Calculated properties

MgTi3O4 (space group P-1, no. 2)
functional: r2SCAN+U
magnetic moment per atom: 0.00 μB per atom

NbMnGe (space group P-62m, no. 189)
functional: PBEsol
maximum atomic magnetic moment μ_max: 1.93 μ_B
μ_0M_s: 0.10 T
absolute spin polarisation at the Fermi level: 17 %
E(lowest non-FM order) − E(FM): -86 meV per magnetic atom

Ca3Hf2Ge (space group Pc)
functional: r2SCAN
crystallographic density D_x: 4.92 g/cm3
decomposition energy ΔE_d (compound minus competing phases): 71 meV/atom
E_coh per atom: 4.10 eV atom⁻¹
DOS at the Fermi level: 0.45 per eV per atom

CdTh4Te3 (space group Im-3m, no. 229)
functional: r2SCAN+rVV10
K_0: 84 GPa